DFT results

gas-phase dissociative ionization e⁻ + AlH2(hmds) → AlH2⁺ + hmds + 2 e⁻, hmds: bis(trimethylsilyl)amido; r²SCAN-D4//ωB97X-D3(BJ) (remark: not checked against measurements); thermodynamic threshold energy at 0 K 11.77 eV
breakup of the free V(SiH3)3⁻ ion into separated V(SiH3)2 and SiH3⁻ fragments; ωB97M-V//ωB97X-D3(BJ) (remark: not checked against measurements); D(0 K) 2.83 eV
gaseous CuCl(C2Me2)⁻, doublet, anion of: (2-butyne)chlorocopper; ωB97X-D3(BJ); Cu partial atomic charge (Hirshfeld) 0.17 e; Cl partial atomic charge (Hirshfeld) -0.57 e; Hirshfeld charge on the 2-butyne ligand -0.60 e; integrated spin density on the Cu atom (Hirshfeld partitioning) 0.08; integrated spin density on the Cl atom (Hirshfeld partitioning) 0.01; Hirshfeld spin population on the 2-butyne ligand 0.91
vacant O site in amorphous In–Ga–Zn oxide (In:Ga:Zn = 2:3:1), mean over samples; HSE (remark: a learned potential made the glass; not checked against measurements; the RPA puts such levels lower in energy); +2/0 transition level depth below the conduction band edge, from the global-minimum site of each charge state -0.16 eV
surface reaction SiClI2* → SiI2* + Cl* on the Ni-terminated δ-Ni2Si(100) surface (axes b < a < c); harmonic transition-state theory on rev-vdW-DF2 (remark: this method missed its lab check on barriers; a bond is so stretched that an adsorbate may be little more than its pieces; the barrier may be far too high, as the path may not begin at the reactant's lowest pose); lg(k_fwd/s⁻¹) at 200 °C 6.2; lg(k_fwd/s⁻¹) at 300 °C 7.3; lg(k_fwd/s⁻¹) at 400 °C 8.1; log10 of the site-normalized backward rate constant in s⁻¹ at unit coverages, 300 °C 5.6
a-InGaZnO (In:Ga:Zn = 1:1:4), Zn atom (bonded to 4 O; 3.95 Å from the defect) at interstitial H (charge -1; as a hydroxyl; nearest metals Zn at 2.5 Å, Zn at 2.5 Å, Zn at 2.5 Å, Zn at 2.6 Å and Zn at 3.1 Å); r²SCAN (remark: such values missed their lab check; a learned potential made the glass; metals trap two of the electrons, and in HSE06 such forms are almost never as stable as charge +1); QCC C_Q for Zn-67 20.3 MHz; asymmetry parameter η of the electric field gradient tensor 0.76
vacancy-compensated Gd-doped Pca2₁ ZrO2, Gd on 6.25% of cation sites and vacancies on 1.56% of O sites, (001) film at +3% biaxial strain, one quasi-random Zr30Gd2O63 cell, single domain, axis 1 the long one and 3 along the polarization as counted from fluorite; r²SCAN+rVV10 (remark: not checked against measurements); elastic modulus C44 70 GPa; elastic modulus C55 45 GPa; elastic modulus C66 76 GPa
gaseous SiMe⁻, triplet, anion of: methylsilicon; r²SCAN-D4//ωB97X-D3(BJ) (remark: the singlet is spin-contaminated, so the true gap is probably about twice this); electronic energy difference (singlet minus triplet) 0.17 eV